Fe at the Hf position in monoclinic hafnia (N↑ − N↓ equivalent to 5 μB at q = +1 and 4 μB at q = 0) was studied in DD-r2SCAN + one-dimensional multiphonon theory with HSE06 coupling (remark: the spin is unsure; a lower electronic state was found; the host also self-traps holes; from an extrapolated curve; near or past the s-wave limit, so it only shows fast capture; such values missed their lab check badly, and real capture can be far faster), where its direct multiphonon-emission cross section for valence-band hole capture at 300 K, q = 0 equals 4.7e-14 cm².
Within HSE06 + one-dimensional multiphonon theory, a C vacancy paired with Cl at the C position in 4H-silicon carbide (on two quasi-cubic C lattice sites, total spin moment 0 μB in the +3 charge state and 1 μB in the +2 charge state, a metastable rather than ground state in the +3 charge state) (remark: from an extrapolated curve; other routes probably dominate; such values missed their lab check badly, and real capture can be far faster) is found to have a direct multiphonon-emission cross section for conduction-band electron capture at 300 K, q = +3 of 9.1e-22 cm², a direct multiphonon-emission cross section for conduction-band electron capture at 150 K, q = +3 of 1.9e-22 cm², a direct multiphonon-emission cross section for conduction-band electron capture at 450 K, q = +3 of 6.8e-21 cm², a direct multiphonon electron capture coefficient at 300 K for the defect in charge state +3 of 1.8e-14 cm³/s and a thermal activation energy of σ_n near 300 K, electron capture at q = +3 of 0.10 eV.
A Ga antisite on the N site in GaN (gallium nitride) (net magnetization 1 μB (q = +3), 2 μB (q = +2), metastable geometry for q = +2) was studied in DD-r2SCAN + one-dimensional multiphonon theory with HSE06 coupling (remark: one charge is never the lowest (negative U); one vibration describes it poorly; from an extrapolated curve; other routes probably dominate; depends on where the coupling is taken; such values missed their lab check badly, and real capture can be far faster), where its direct multiphonon-emission cross section for conduction-band electron capture at 300 K, q = +3 equals 6.2e-22 cm².
An oxygen divacancy in InGaZnO4 (IGZO) (P2/m, monoclinic) (ordered-cation model, O site with local environment Ga×2, Zn×2, mean 1.99 Å, and O site with local environment Ga×2, Zn×2, mean 1.99 Å, N↑ − N↓ equivalent to 1 μB at q = +1 and 0 μB at q = 0, q = +1 not in its lowest-energy configuration but a metastable one) was studied in HISS + one-dimensional multiphonon theory with HSE06 coupling (remark: one charge is never the lowest (negative U); other routes probably dominate; such values missed their lab check badly, and real capture can be far faster), where its direct multiphonon-emission cross section for conduction-band electron capture at 300 K, q = +1 equals 1.4e-16 cm².
Cl at a substitutional site in Si (silicon) (N↑ − N↓ equivalent to 1 μB at q = +2 and 0 μB at q = +1) was studied in HSE06 + one-dimensional multiphonon theory (remark: the spin is unsure; may be a broken-symmetry spin state; such values missed their lab check badly, and real capture can be far faster), where its direct multiphonon-emission cross section for valence-band hole capture at 300 K, q = +1 equals 1.1e-16 cm², its direct multiphonon-emission cross section for valence-band hole capture at 150 K, q = +1 equals 3.8e-17 cm², its direct multiphonon-emission cross section for valence-band hole capture at 450 K, q = +1 equals 1.7e-16 cm², its hole capture coefficient C_p at 300 K by direct multiphonon capture, initial charge state +1 equals 1.8e-09 cm³/s and its E_a of the hole-capture cross-section σ_p(T) around 300 K (initial charge state q = +1) equals 0.03 eV.
Within r2SCAN + one-dimensional multiphonon theory with HSE06 coupling, the N self-interstitial in β-silicon nitride (net magnetization 0 μB (q = -1), 1 μB (q = -2), metastable geometry for q = -1) (remark: one charge is never the lowest (negative U); such values missed their lab check badly, and real capture can be far faster) is found to have a direct multiphonon-emission cross section for conduction-band electron capture at 300 K, q = -1 of 2.6e-20 cm².